{"compound": "tetragonal Nb2Ti", "space_group": "I4/mmm", "method": "DFT-PBEsol", "volume [Å³/atom]": 17.1}
{"compound": "monoclinic Cu2Se3Ti", "space_group": "C2/m", "method": "DFT-r2SCAN", "volume [Å³/atom]": 19.5}
{"compound": "orthorhombic Cu2In", "space_group": "Cmcm", "method": "HISS", "volume [Å³/atom]": 15.2}
{"compound": "rhombohedral MoVZr2", "space_group": "R-3m", "method": "DFT-PBEsol", "density of states within about 0.4 eV of the Fermi level [states/eV per atom]": 1.373, "shear modulus (Hill average) [GPa]": 36.88, "Young's modulus (Hill average) [GPa]": 101.5, "elastic constant C11 [GPa]": 185.6, "elastic constant C12 [GPa]": 109.2, "elastic constant C13 [GPa]": 112.1}
{"compound": "tetragonal GaGeNaSe4", "space_group": "I-4", "method": "DFT-r2SCAN", "density [g/cm³]": 4.082, "mean distance to the nearest neighbour [Å]": 2.450, "lattice constant a [Å]": 6.502, "lattice constant c [Å]": 9.262, "mean distance from Se to its 2 nearest neighbours [Å]": 2.391}
{"compound": "Mg3ZnCd", "space_group": "Imm2", "method": "DFT-HSE06", "formation energy [eV/atom]": -0.03}
{"compound": "monoclinic Br4Cs3Fr2H", "space_group": "Cm", "method": "DFT-PBEsol", "formation energy [eV/atom]": -1.51}
{"compound": "orthorhombic ordered In0.5Al0.5P0.5As0.5", "space_group": "Pmm2", "system": "-1.2% biaxial strain in the (010) plane", "method": "DFT-HSE06", "calculated band gap [eV]": 1.74}
{"compound": "tetragonal ordered Mg0.5Cd0.5S", "space_group": "P4/mmm", "method": "DFT-r2SCAN", "lowest optical phonon at the zone centre (negative if imaginary) [cm⁻¹]": 86.28}
{"compound": "rhombohedral Se4SnTeZn4", "space_group": "R3m", "method": "r2SCAN+rVV10", "density [g/cm³]": 5.216, "mean distance to the nearest neighbour [Å]": 2.477, "lattice constant a [Å]": 4.033, "lattice constant c [Å]": 55.86, "mean distance from the Zn site to its 6 nearest neighbours [Å]": 3.084}
{"compound": "tetragonal Cu2MgSiTe4", "space_group": "I-42m", "method": "DFT-r2SCAN", "formation energy [eV/atom]": -0.34}
{"compound": "Ra2LaSbO6", "space_group": "R-3", "method": "DFT-r2SCAN", "remark": "doubtful", "static dielectric constant": 24.1}